Relaxed structures from a DFT study of these cases:
- a 2-atom Mg cluster on bare monoclinic HfO2(-111)
- a single Mg adatom on bare monoclinic HfO2(-111)
- a 3-atom Mg cluster on bare monoclinic HfO2(-111)
- a 4-atom Mg cluster on bare monoclinic HfO2(-111)
- a 5-atom Mg cluster on bare monoclinic HfO2(-111)
- a 6-atom Mg cluster on bare monoclinic HfO2(-111)

They can include metastable forms and reference structures, such as a clean host or a free molecule. Learned potentials proposed many of the starting structures, and made any amorphous part.

A slab (Hf36Mg2O72), relaxed in r2SCAN+rVV10 with the first 36 atoms held:
110
Lattice="11.8704 0 0 -4.9449 11.0328 0 0 0 27.3" pbc="T T F"
O 7.924 3.174 2
O 2.319 6.852 2
O -3.286 10.529 2
O 10.59 0.416 2.448
O 4.985 4.093 2.448
O -0.62 7.771 2.448
O 4.385 0.5 2.553
O -1.22 4.177 2.553
O 5.045 7.855 2.553
O 8.164 0.628 2.949
Hf 9.442 2.306 2.904
O 2.559 4.306 2.949
Hf 3.837 5.984 2.904
O -3.046 7.983 2.949
Hf -1.768 9.662 2.904
O 1.771 1.988 3.136
O 8.036 5.665 3.136
O 2.431 9.343 3.136
Hf 3.79 2.556 3.16
Hf -1.815 6.234 3.16
Hf 4.451 9.911 3.16
Hf 6.25 0.095 3.445
Hf 0.579 0.316 3.425
Hf 0.645 3.772 3.445
Hf 6.844 3.994 3.425
Hf 6.91 7.45 3.445
Hf 1.239 7.671 3.425
O 5.826 2.098 3.943
O 0.221 5.776 3.943
O 6.486 9.454 3.943
O -0.571 2.208 4.154
O 5.695 5.886 4.154
O 0.09 9.564 4.154
O 8.513 3.06 4.492
O 2.908 6.738 4.492
O -2.697 10.416 4.492
O 3.733 2.898 5.132
O -1.864 6.581 5.123
O 4.395 10.244 5.131
O 6.638 0.18 5.5
O 1.032 3.849 5.498
O 7.295 7.542 5.499
O 0.228 0.263 5.726
O 6.489 3.94 5.743
O 0.886 7.624 5.736
Hf 5.483 2.03 6.032
Hf -0.106 5.7 6.035
Hf 6.141 9.377 6.031
O 4.216 0.426 6.184
O -1.386 4.102 6.195
O 4.875 7.785 6.213
Hf -0.302 2.241 6.255
Hf 5.985 5.928 6.302
Hf 0.38 9.592 6.28
Hf 8.535 3.542 6.501
Hf 2.928 7.202 6.514
Hf -2.659 10.88 6.476
O 9.636 1.668 6.559
O 4.046 5.349 6.576
O -1.562 9.027 6.594
Hf 8.367 0.08 6.741
Hf -2.841 7.421 6.733
Hf 2.771 3.788 6.752
O 1.752 1.834 7.031
O 8.041 5.515 7.031
O 2.429 9.189 7.055
O 7.215 1.927 7.289
O 1.623 5.606 7.263
O -3.983 9.285 7.276
O 4.496 2.857 7.646
O -1.122 6.532 7.621
O 5.182 10.254 7.638
O -0.275 2.682 8.294
O 6.022 6.397 8.3
O 0.421 10.101 8.287
O 8.858 3.541 8.618
O -2.368 10.963 8.615
O 3.241 7.248 8.655
O 8.034 0.021 8.83
O 2.418 3.68 8.841
O -3.172 7.364 8.832
Hf 1.434 1.731 9.19
Hf 7.614 2.005 9.34
Hf 2.094 9.11 9.341
Hf -3.597 9.363 9.32
Hf 7.64 5.482 9.369
Hf 2.014 5.708 9.423
O 0.821 7.485 9.455
O 0.234 0.14 9.62
Hf 4.488 3.205 9.621
O 6.509 3.768 9.645
Hf -1.149 6.888 9.582
Hf 5.133 10.619 9.601
O 0.074 5.137 9.776
O 5.67 1.455 9.87
Hf -1.195 3.482 9.861
Hf 5.064 7.228 9.935
O 6.383 8.87 9.865
Hf -0.5 10.779 9.892
O 4.093 5.189 10.062
O -1.739 8.969 10.215
O 9.494 1.623 10.253
O -2.332 5.331 10.315
O 3.958 9.119 10.29
O 3.138 1.701 10.453
O 0.446 2.627 10.803
O 6.633 6.322 10.797
O 0.993 9.905 10.783
Mg 2.082 2.919 11.874
Mg 3.495 5.524 12.075

A slab (Hf36Mg2O72), relaxed in PBEsol with the first 36 atoms held:
110
Lattice="11.8704 0 0 -4.9449 11.0328 0 0 0 27.3" pbc="T T F"
O 7.924 3.174 2
O 2.319 6.852 2
O -3.286 10.529 2
O 10.59 0.416 2.448
O 4.985 4.093 2.448
O -0.62 7.771 2.448
O 4.385 0.5 2.553
O -1.22 4.177 2.553
O 5.045 7.855 2.553
O 8.164 0.628 2.949
Hf 9.442 2.306 2.904
O 2.559 4.306 2.949
Hf 3.837 5.984 2.904
O -3.046 7.983 2.949
Hf -1.768 9.662 2.904
O 1.771 1.988 3.136
O 8.036 5.665 3.136
O 2.431 9.343 3.136
Hf 3.79 2.556 3.16
Hf -1.815 6.234 3.16
Hf 4.451 9.911 3.16
Hf 6.25 0.095 3.445
Hf 0.579 0.316 3.425
Hf 0.645 3.772 3.445
Hf 6.844 3.994 3.425
Hf 6.91 7.45 3.445
Hf 1.239 7.671 3.425
O 5.826 2.098 3.943
O 0.221 5.776 3.943
O 6.486 9.454 3.943
O -0.571 2.208 4.154
O 5.695 5.886 4.154
O 0.09 9.564 4.154
O 8.513 3.06 4.492
O 2.908 6.738 4.492
O -2.697 10.416 4.492
O 3.729 2.89 5.132
O -1.865 6.574 5.127
O 4.392 10.241 5.13
O 6.635 0.182 5.499
O 1.031 3.856 5.499
O 7.294 7.541 5.497
O 0.229 0.261 5.722
O 6.49 3.939 5.738
O 0.887 7.619 5.733
Hf 5.478 2.025 6.025
Hf -0.111 5.694 6.03
Hf 6.136 9.372 6.024
O 4.213 0.421 6.189
O -1.392 4.1 6.189
O 4.872 7.782 6.209
Hf -0.301 2.243 6.252
Hf 5.986 5.929 6.3
Hf 0.381 9.593 6.278
Hf 8.528 3.54 6.501
Hf 2.922 7.202 6.511
Hf -2.666 10.874 6.477
O 9.637 1.669 6.565
O 4.04 5.349 6.57
O -1.562 9.024 6.593
Hf 8.366 0.082 6.743
Hf -2.843 7.421 6.739
Hf 2.773 3.787 6.756
O 1.744 1.83 7.03
O 8.034 5.514 7.034
O 2.423 9.19 7.051
O 7.214 1.925 7.285
O 1.619 5.605 7.282
O -3.985 9.278 7.273
O 4.495 2.859 7.637
O -1.122 6.527 7.624
O 5.179 10.254 7.628
O -0.275 2.704 8.288
O 6.017 6.397 8.295
O 0.418 10.093 8.286
O 8.85 3.545 8.617
O 3.24 7.254 8.64
O -2.374 10.957 8.613
O 8.03 0.019 8.826
O 2.409 3.672 8.834
O -3.178 7.36 8.835
Hf 1.431 1.726 9.187
Hf 7.615 2.006 9.336
Hf 2.093 9.103 9.342
Hf -3.599 9.362 9.316
Hf 7.623 5.479 9.371
Hf 2.021 5.71 9.407
O 0.823 7.476 9.462
O 0.227 0.138 9.605
Hf 4.481 3.195 9.614
Hf -1.153 6.888 9.583
Hf 5.131 10.622 9.588
O 6.508 3.76 9.664
O 0.086 5.146 9.827
O 5.672 1.449 9.872
Hf -1.194 3.482 9.858
Hf 5.047 7.235 9.919
O 6.381 8.875 9.87
Hf -0.5 10.774 9.887
O 4.107 5.176 10.018
O 9.494 1.623 10.242
O -1.74 8.963 10.21
O -2.336 5.33 10.302
O 3.96 9.125 10.277
O 3.139 1.69 10.442
O 0.433 2.613 10.795
O 6.598 6.316 10.801
O 0.985 9.891 10.783
Mg 2.085 2.96 11.846
Mg 3.489 5.612 12.046

A slab (Hf36Mg2O72), relaxed in rev-vdW-DF2 with the first 36 atoms held:
110
Lattice="11.8704 0 0 -4.9449 11.0328 0 0 0 27.3" pbc="T T F"
O 7.924 3.174 2
O 2.319 6.852 2
O -3.286 10.529 2
O 10.59 0.416 2.448
O 4.985 4.093 2.448
O -0.62 7.771 2.448
O 4.385 0.5 2.553
O -1.22 4.177 2.553
O 5.045 7.855 2.553
O 8.164 0.628 2.949
Hf 9.442 2.306 2.904
O 2.559 4.306 2.949
Hf 3.837 5.984 2.904
O -3.046 7.983 2.949
Hf -1.768 9.662 2.904
O 1.771 1.988 3.136
O 8.036 5.665 3.136
O 2.431 9.343 3.136
Hf 3.79 2.556 3.16
Hf -1.815 6.234 3.16
Hf 4.451 9.911 3.16
Hf 6.25 0.095 3.445
Hf 0.579 0.316 3.425
Hf 0.645 3.772 3.445
Hf 6.844 3.994 3.425
Hf 6.91 7.45 3.445
Hf 1.239 7.671 3.425
O 5.826 2.098 3.943
O 0.221 5.776 3.943
O 6.486 9.454 3.943
O -0.571 2.208 4.154
O 5.695 5.886 4.154
O 0.09 9.564 4.154
O 8.513 3.06 4.492
O 2.908 6.738 4.492
O -2.697 10.416 4.492
O 3.727 2.893 5.146
O -1.867 6.58 5.14
O 4.389 10.244 5.145
O 6.64 0.183 5.512
O 1.037 3.858 5.514
O 7.298 7.543 5.511
O 0.226 0.26 5.742
O 6.485 3.938 5.758
O 0.884 7.618 5.755
Hf 5.481 2.027 6.045
Hf 6.137 9.375 6.046
Hf -0.113 5.699 6.052
O 4.21 0.42 6.205
O -1.394 4.099 6.205
O 4.869 7.781 6.229
Hf -0.3 2.244 6.276
Hf 5.986 5.929 6.328
Hf 0.381 9.596 6.305
Hf 8.526 3.536 6.523
Hf 2.92 7.199 6.532
Hf -2.669 10.87 6.498
O 9.637 1.664 6.585
O 4.039 5.344 6.595
O -1.563 9.019 6.618
Hf 8.365 0.074 6.771
Hf 2.77 3.776 6.783
Hf -2.846 7.413 6.767
O 1.745 1.827 7.062
O 8.033 5.512 7.06
O 2.422 9.187 7.082
O 7.207 1.92 7.323
O 1.613 5.601 7.321
O -3.993 9.274 7.312
O 4.498 2.849 7.678
O -1.123 6.515 7.666
O 5.182 10.243 7.673
O -0.28 2.698 8.329
O 6.007 6.383 8.343
O 0.41 10.096 8.331
O -2.369 10.954 8.65
O 8.855 3.542 8.652
O 3.249 7.253 8.682
O 8.031 0.014 8.871
O 2.41 3.665 8.878
O -3.181 7.354 8.879
Hf 1.432 1.729 9.242
Hf 7.612 2.003 9.388
Hf 7.622 5.479 9.431
Hf 2.089 9.108 9.397
Hf -3.605 9.357 9.368
Hf 2.017 5.705 9.454
O 0.819 7.481 9.505
Hf -1.157 6.883 9.64
Hf 5.128 10.616 9.648
O 0.225 0.136 9.665
Hf 4.476 3.191 9.666
O 6.503 3.762 9.711
O 5.674 1.444 9.934
Hf -1.198 3.475 9.92
O 0.087 5.142 9.886
O 6.375 8.862 9.928
Hf 5.034 7.222 9.99
Hf -0.51 10.773 9.951
O 4.079 5.166 10.109
O 9.487 1.621 10.316
O -1.749 8.957 10.283
O -2.343 5.323 10.383
O 3.95 9.12 10.362
O 3.14 1.68 10.513
O 0.438 2.612 10.86
O 6.599 6.309 10.873
O 0.986 9.889 10.852
Mg 2.072 2.898 11.994
Mg 3.42 5.62 12.169

A slab (Hf36Mg3O72), relaxed in r2SCAN+rVV10 with the first 36 atoms held:
111
Lattice="11.8704 0 0 -4.9449 11.0328 0 0 0 27.3" pbc="T T F"
O 7.924 3.174 2
O 2.319 6.852 2
O -3.286 10.529 2
O 10.59 0.416 2.448
O 4.985 4.093 2.448
O -0.62 7.771 2.448
O 4.385 0.5 2.553
O -1.22 4.177 2.553
O 5.045 7.855 2.553
O 8.164 0.628 2.949
Hf 9.442 2.306 2.904
O 2.559 4.306 2.949
Hf 3.837 5.984 2.904
O -3.046 7.983 2.949
Hf -1.768 9.662 2.904
O 1.771 1.988 3.136
O 8.036 5.665 3.136
O 2.431 9.343 3.136
Hf 3.79 2.556 3.16
Hf -1.815 6.234 3.16
Hf 4.451 9.911 3.16
Hf 6.25 0.095 3.445
Hf 0.579 0.316 3.425
Hf 0.645 3.772 3.445
Hf 6.844 3.994 3.425
Hf 6.91 7.45 3.445
Hf 1.239 7.671 3.425
O 5.826 2.098 3.943
O 0.221 5.776 3.943
O 6.486 9.454 3.943
O -0.571 2.208 4.154
O 5.695 5.886 4.154
O 0.09 9.564 4.154
O 8.513 3.06 4.492
O 2.908 6.738 4.492
O -2.697 10.416 4.492
O 3.731 2.882 5.134
O -1.88 6.569 5.138
O 4.402 10.244 5.125
O 6.635 0.183 5.499
O 1.028 3.857 5.504
O 7.298 7.52 5.502
O 0.226 0.264 5.737
O 6.492 3.936 5.725
O 0.89 7.619 5.739
Hf 5.477 2.019 6.033
Hf -0.138 5.718 6.044
Hf 6.171 9.372 6.042
O 4.216 0.429 6.231
O -1.387 4.101 6.215
O 4.884 7.776 6.225
Hf -0.278 2.238 6.281
Hf 5.968 5.914 6.256
Hf 0.372 9.606 6.298
Hf 8.547 3.519 6.477
O 4.02 5.344 6.544
Hf 2.931 7.199 6.483
Hf -2.683 10.869 6.519
O 9.64 1.674 6.571
O -1.562 9.032 6.555
Hf 8.379 0.073 6.724
Hf 2.756 3.751 6.745
Hf -2.828 7.464 6.779
O 8.012 5.504 7.039
O 2.446 9.184 7.031
O 1.761 1.833 7.056
O 7.224 1.924 7.279
O 1.604 5.607 7.296
O -3.973 9.276 7.272
O 4.524 2.908 7.639
O 5.157 10.233 7.616
O -1.094 6.574 7.657
O -0.269 2.677 8.302
O 5.954 6.289 8.3
O 0.432 10.036 8.3
O 8.823 3.591 8.62
O 3.197 7.235 8.62
O -2.377 10.944 8.662
O 2.416 3.686 8.832
O 3.098 11.02 8.825
O -3.222 7.316 8.86
Hf 7.68 5.378 9.2
Hf 1.418 1.743 9.349
Hf 7.6 1.985 9.329
Hf 2.091 9.121 9.266
Hf 1.985 5.668 9.353
O 0.171 0.101 9.535
Hf -3.573 9.36 9.485
Hf 4.467 3.247 9.604
Hf 5.13 10.546 9.583
O 6.493 3.779 9.674
Hf -1.162 6.861 9.682
O 6.315 8.778 9.705
O 5.706 1.469 9.836
O 0.037 5.111 9.785
Hf -1.18 3.407 9.899
Hf 5.06 7.142 9.856
O 0.942 7.445 9.879
O -1.476 8.877 9.879
Hf -0.593 10.886 9.916
O 9.458 1.597 10.222
O 3.861 5.291 10.245
O 3.293 1.753 10.292
O 3.925 8.997 10.316
O 9.378 5.368 10.467
O 0.327 2.564 10.793
O 6.662 6.286 10.802
O 1.089 9.965 10.795
Mg 8.274 6.806 11.784
Mg 0.373 8.575 11.955
Mg -2.326 9.405 12.254

A slab (Hf36Mg3O72), relaxed in r2SCAN+rVV10 with the first 36 atoms held:
111
Lattice="11.8704 0 0 -4.9449 11.0328 0 0 0 27.3" pbc="T T F"
O 7.924 3.174 2
O 2.319 6.852 2
O -3.286 10.529 2
O 10.59 0.416 2.448
O 4.985 4.093 2.448
O -0.62 7.771 2.448
O 4.385 0.5 2.553
O -1.22 4.177 2.553
O 5.045 7.855 2.553
O 8.164 0.628 2.949
Hf 9.442 2.306 2.904
O 2.559 4.306 2.949
Hf 3.837 5.984 2.904
O -3.046 7.983 2.949
Hf -1.768 9.662 2.904
O 1.771 1.988 3.136
O 8.036 5.665 3.136
O 2.431 9.343 3.136
Hf 3.79 2.556 3.16
Hf -1.815 6.234 3.16
Hf 4.451 9.911 3.16
Hf 6.25 0.095 3.445
Hf 0.579 0.316 3.425
Hf 0.645 3.772 3.445
Hf 6.844 3.994 3.425
Hf 6.91 7.45 3.445
Hf 1.239 7.671 3.425
O 5.826 2.098 3.943
O 0.221 5.776 3.943
O 6.486 9.454 3.943
O -0.571 2.208 4.154
O 5.695 5.886 4.154
O 0.09 9.564 4.154
O 8.513 3.06 4.492
O 2.908 6.738 4.492
O -2.697 10.416 4.492
O 3.727 2.895 5.137
O -1.865 6.569 5.125
O 4.393 10.239 5.133
O 6.635 0.181 5.502
O 1.033 3.843 5.502
O 7.296 7.539 5.499
O 0.228 0.259 5.725
O 6.494 3.942 5.74
O 0.884 7.62 5.735
Hf 5.47 2.039 6.042
Hf -0.097 5.696 6.04
Hf 6.139 9.375 6.033
O 4.217 0.424 6.206
O -1.382 4.098 6.218
O 4.874 7.785 6.225
Hf -0.297 2.238 6.256
Hf 5.977 5.931 6.3
Hf 0.382 9.595 6.281
O 9.628 1.666 6.545
Hf 8.537 3.523 6.485
Hf 2.921 7.193 6.517
Hf -2.663 10.876 6.478
O 4.045 5.355 6.563
O -1.568 9.03 6.575
Hf 8.363 0.074 6.743
Hf -2.833 7.43 6.726
Hf 2.775 3.787 6.776
O 1.75 1.827 7.038
O 8.047 5.506 7.035
O 2.421 9.189 7.054
O 7.212 1.928 7.292
O 1.63 5.601 7.27
O -3.986 9.281 7.28
O -1.113 6.552 7.616
O 5.184 10.26 7.639
O 4.504 2.885 7.655
O -0.302 2.623 8.298
O 6.04 6.383 8.3
O 0.397 10.053 8.3
O 8.824 3.556 8.617
O -2.381 10.951 8.623
O 3.229 7.269 8.659
O 8.023 0.009 8.829
O -3.168 7.347 8.826
O 2.387 3.648 8.858
Hf 1.423 1.707 9.2
Hf 7.595 1.992 9.346
Hf 7.692 5.441 9.27
Hf 2.077 9.103 9.346
Hf -3.608 9.344 9.33
Hf 2.029 5.687 9.475
O 0.826 7.463 9.513
Hf -1.14 6.874 9.583
Hf 5.13 10.607 9.604
O 0.23 0.107 9.663
Hf 4.462 3.202 9.67
O 0.05 5.107 9.711
O 5.653 1.438 9.813
O 6.532 3.77 9.762
O 6.372 8.828 9.849
Hf -1.201 3.469 9.856
O 4.12 5.21 9.891
Hf 5.011 7.213 9.913
Hf -0.515 10.773 9.901
O 9.472 1.611 10.244
O -1.75 8.954 10.222
O -2.344 5.323 10.317
O 3.953 9.109 10.288
O 3.122 1.704 10.467
O 0.405 2.611 10.801
O 6.684 6.276 10.803
O 0.985 9.914 10.792
Mg 2.019 3.118 11.79
Mg 5.951 5.067 12.134
Mg 3.217 5.769 12.269

A slab (Hf36Mg3O72), relaxed in r2SCAN+rVV10 with the first 36 atoms held:
111
Lattice="11.8704 0 0 -4.9449 11.0328 0 0 0 27.3" pbc="T T F"
O 7.924 3.174 2
O 2.319 6.852 2
O -3.286 10.529 2
O 10.59 0.416 2.448
O 4.985 4.093 2.448
O -0.62 7.771 2.448
O 4.385 0.5 2.553
O -1.22 4.177 2.553
O 5.045 7.855 2.553
O 8.164 0.628 2.949
Hf 9.442 2.306 2.904
O 2.559 4.306 2.949
Hf 3.837 5.984 2.904
O -3.046 7.983 2.949
Hf -1.768 9.662 2.904
O 1.771 1.988 3.136
O 8.036 5.665 3.136
O 2.431 9.343 3.136
Hf 3.79 2.556 3.16
Hf -1.815 6.234 3.16
Hf 4.451 9.911 3.16
Hf 6.25 0.095 3.445
Hf 0.579 0.316 3.425
Hf 0.645 3.772 3.445
Hf 6.844 3.994 3.425
Hf 6.91 7.45 3.445
Hf 1.239 7.671 3.425
O 5.826 2.098 3.943
O 0.221 5.776 3.943
O 6.486 9.454 3.943
O -0.571 2.208 4.154
O 5.695 5.886 4.154
O 0.09 9.564 4.154
O 8.513 3.06 4.492
O 2.908 6.738 4.492
O -2.697 10.416 4.492
O 3.733 2.884 5.133
O -1.877 6.574 5.137
O 4.4 10.248 5.125
O 6.636 0.184 5.499
O 1.03 3.858 5.502
O 7.299 7.522 5.501
O 0.224 0.266 5.735
O 6.493 3.937 5.725
O 0.889 7.62 5.741
Hf 5.479 2.02 6.032
Hf -0.135 5.716 6.041
Hf 6.168 9.373 6.04
O 4.214 0.43 6.224
O -1.388 4.102 6.203
O 4.883 7.776 6.216
Hf -0.278 2.24 6.281
Hf 5.969 5.916 6.257
Hf 0.372 9.609 6.3
Hf 8.548 3.521 6.477
O 4.023 5.344 6.545
Hf 2.933 7.201 6.486
Hf -2.684 10.871 6.516
O 9.643 1.675 6.577
O -1.56 9.033 6.566
Hf 8.378 0.074 6.727
Hf 2.759 3.752 6.743
Hf -2.83 7.464 6.775
O 8.016 5.506 7.037
O 2.441 9.184 7.035
O 1.761 1.834 7.053
O 7.225 1.927 7.28
O 1.607 5.605 7.291
O -3.976 9.28 7.269
O 4.524 2.904 7.639
O 5.151 10.227 7.616
O -1.103 6.56 7.655
O -0.261 2.705 8.299
O 5.965 6.304 8.298
O 0.436 10.067 8.301
O 8.831 3.598 8.622
O 3.224 7.232 8.616
O -2.375 10.947 8.659
O 2.42 3.687 8.829
O 3.098 11.026 8.826
O -3.218 7.328 8.857
Hf 7.689 5.387 9.2
Hf 1.416 1.749 9.345
Hf 7.604 1.991 9.33
Hf 1.99 5.67 9.345
Hf 2.086 9.119 9.271
O 0.164 0.11 9.505
Hf -3.577 9.366 9.473
Hf 4.47 3.252 9.603
Hf 5.125 10.552 9.582
O 6.496 3.786 9.66
Hf -1.139 6.885 9.665
O 0.923 7.449 9.73
O 6.316 8.786 9.713
O 0.051 5.119 9.823
O 5.712 1.474 9.851
Hf -1.175 3.421 9.902
Hf 5.064 7.146 9.857
O -1.487 8.89 9.894
Hf -0.595 10.892 9.911
O 9.461 1.602 10.222
O 3.868 5.29 10.245
O 3.293 1.754 10.287
O 3.92 9 10.318
O 9.389 5.384 10.468
O 0.324 2.557 10.792
O 6.673 6.289 10.801
O 1.078 9.952 10.805
Mg 8.289 6.787 11.793
Mg 0.354 8.809 12.195
Mg -2.396 9.447 12.27

A slab (Hf36Mg3O72), relaxed in r2SCAN+rVV10 with the first 36 atoms held:
111
Lattice="11.8704 0 0 -4.9449 11.0328 0 0 0 27.3" pbc="T T F"
O 7.924 3.174 2
O 2.319 6.852 2
O -3.286 10.529 2
O 10.59 0.416 2.448
O 4.985 4.093 2.448
O -0.62 7.771 2.448
O 4.385 0.5 2.553
O -1.22 4.177 2.553
O 5.045 7.855 2.553
O 8.164 0.628 2.949
Hf 9.442 2.306 2.904
O 2.559 4.306 2.949
Hf 3.837 5.984 2.904
O -3.046 7.983 2.949
Hf -1.768 9.662 2.904
O 1.771 1.988 3.136
O 8.036 5.665 3.136
O 2.431 9.343 3.136
Hf 3.79 2.556 3.16
Hf -1.815 6.234 3.16
Hf 4.451 9.911 3.16
Hf 6.25 0.095 3.445
Hf 0.579 0.316 3.425
Hf 0.645 3.772 3.445
Hf 6.844 3.994 3.425
Hf 6.91 7.45 3.445
Hf 1.239 7.671 3.425
O 5.826 2.098 3.943
O 0.221 5.776 3.943
O 6.486 9.454 3.943
O -0.571 2.208 4.154
O 5.695 5.886 4.154
O 0.09 9.564 4.154
O 8.513 3.06 4.492
O 2.908 6.738 4.492
O -2.697 10.416 4.492
O 3.74 2.911 5.12
O -1.861 6.58 5.128
O 4.39 10.26 5.14
O 6.642 0.171 5.504
O 1.032 3.861 5.495
O 7.303 7.542 5.497
O 0.224 0.266 5.73
O 6.484 3.943 5.739
O 0.896 7.629 5.731
Hf 5.499 2.021 6.05
Hf -0.117 5.7 6.027
Hf 6.133 9.393 6.031
O 4.213 0.42 6.163
O -1.393 4.108 6.197
O 4.874 7.784 6.169
Hf -0.306 2.257 6.274
Hf 5.988 5.926 6.282
Hf 0.38 9.603 6.275
Hf 8.518 3.506 6.497
Hf 2.942 7.229 6.5
Hf -2.664 10.889 6.477
O 9.645 1.667 6.565
O 4.059 5.352 6.617
O -1.567 9.037 6.584
Hf 2.781 3.765 6.721
Hf -2.834 7.443 6.732
Hf 8.356 0.104 6.788
O 1.735 1.843 7.026
O 8.048 5.51 7.028
O 2.423 9.202 7.071
O 7.225 1.926 7.28
O 1.625 5.615 7.27
O -3.987 9.289 7.28
O 4.421 2.787 7.62
O -1.071 6.578 7.625
O 5.168 10.228 7.659
O -0.274 2.723 8.313
O 6.08 6.521 8.27
O 0.399 10.091 8.29
O 8.884 3.572 8.61
O 3.274 7.259 8.615
O -2.366 10.976 8.61
O 2.433 3.686 8.825
O -3.153 7.367 8.818
O 8.024 0.039 8.89
Hf 1.408 1.745 9.197
O 6.359 3.87 9.187
Hf 7.767 5.408 9.255
Hf 2.015 5.697 9.318
Hf 2.108 9.166 9.344
Hf -3.586 9.359 9.325
Hf 7.619 2.103 9.491
O 0.236 0.108 9.603
Hf 4.453 3.26 9.596
Hf -1.092 6.938 9.584
O 0.92 7.487 9.618
Hf 5.138 10.585 9.624
O 5.64 1.528 9.848
O 0.129 5.148 9.85
Hf -1.238 3.481 9.924
Hf 5.111 7.146 9.856
O 6.424 8.801 9.945
Hf -0.504 10.839 9.885
O 9.629 1.544 10.137
O 3.887 5.319 10.205
O -1.723 8.99 10.216
O -2.252 5.429 10.269
O 3.96 9.021 10.326
O 3.117 1.72 10.458
O 0.422 2.599 10.816
O 6.607 6.087 10.802
O 1.002 9.974 10.777
Mg 6.87 4.327 11.861
Mg 1.911 2.594 12.072
Mg 4.232 3.913 13.11

A slab (Hf36Mg3O72), relaxed in r2SCAN+rVV10 with the first 36 atoms held:
111
Lattice="11.8704 0 0 -4.9449 11.0328 0 0 0 27.3" pbc="T T F"
O 7.924 3.174 2
O 2.319 6.852 2
O -3.286 10.529 2
O 10.59 0.416 2.448
O 4.985 4.093 2.448
O -0.62 7.771 2.448
O 4.385 0.5 2.553
O -1.22 4.177 2.553
O 5.045 7.855 2.553
O 8.164 0.628 2.949
Hf 9.442 2.306 2.904
O 2.559 4.306 2.949
Hf 3.837 5.984 2.904
O -3.046 7.983 2.949
Hf -1.768 9.662 2.904
O 1.771 1.988 3.136
O 8.036 5.665 3.136
O 2.431 9.343 3.136
Hf 3.79 2.556 3.16
Hf -1.815 6.234 3.16
Hf 4.451 9.911 3.16
Hf 6.25 0.095 3.445
Hf 0.579 0.316 3.425
Hf 0.645 3.772 3.445
Hf 6.844 3.994 3.425
Hf 6.91 7.45 3.445
Hf 1.239 7.671 3.425
O 5.826 2.098 3.943
O 0.221 5.776 3.943
O 6.486 9.454 3.943
O -0.571 2.208 4.154
O 5.695 5.886 4.154
O 0.09 9.564 4.154
O 8.513 3.06 4.492
O 2.908 6.738 4.492
O -2.697 10.416 4.492
O 3.736 2.887 5.134
O -1.878 6.579 5.134
O 4.39 10.235 5.126
O 6.635 0.178 5.492
O 1.03 3.85 5.505
O 7.296 7.512 5.498
O 0.226 0.264 5.731
O 6.5 3.943 5.735
O 0.896 7.622 5.728
Hf 5.478 2.016 6.034
Hf -0.138 5.715 6.046
Hf 6.171 9.372 6.044
O 4.21 0.431 6.221
O -1.388 4.107 6.215
O 4.886 7.781 6.247
Hf -0.282 2.234 6.276
Hf 5.981 5.913 6.271
Hf 0.378 9.597 6.261
O 9.631 1.682 6.544
Hf 8.541 3.535 6.487
O 4.026 5.344 6.548
Hf 2.936 7.2 6.481
Hf -2.691 10.863 6.518
O -1.546 9.034 6.578
Hf 8.381 0.087 6.726
Hf 2.761 3.75 6.745
Hf -2.827 7.461 6.777
O 2.438 9.181 7.047
O 1.767 1.822 7.058
O 8.027 5.522 7.078
O 7.216 1.914 7.279
O 1.617 5.606 7.282
O -3.975 9.265 7.26
O -1.089 6.58 7.642
O 5.178 10.294 7.61
O 4.528 2.901 7.651
O -0.288 2.639 8.296
O 5.954 6.256 8.307
O 0.47 10.125 8.259
O 8.799 3.562 8.603
O 3.195 7.252 8.623
O -2.391 10.9 8.669
O 2.416 3.674 8.83
O 3.098 11.025 8.834
O -3.172 7.354 8.889
Hf 1.403 1.755 9.347
Hf 7.618 1.997 9.332
Hf 7.683 5.404 9.288
Hf 1.979 5.668 9.338
Hf 2.111 9.124 9.275
Hf -3.582 9.325 9.527
Hf 4.463 3.243 9.618
O 6.276 8.765 9.559
Hf 5.142 10.552 9.586
O 0.216 0.075 9.684
O 6.494 3.792 9.71
O 0.063 5.11 9.726
Hf -1.179 6.837 9.689
O 0.904 7.484 9.746
O 5.712 1.475 9.825
Hf 5.04 7.153 9.827
Hf -0.537 10.89 9.782
Hf -1.194 3.421 9.894
O -1.495 8.968 10.14
O 9.476 1.596 10.211
O 3.858 5.272 10.217
O 3.286 1.699 10.299
O 9.487 5.276 10.324
O 3.919 9.026 10.326
O 0.353 2.602 10.776
O 6.628 6.359 10.814
O 0.982 9.937 10.803
Mg 0.092 8.454 11.746
Mg 7.756 7.411 12.099
Mg -1.618 6.26 13.181
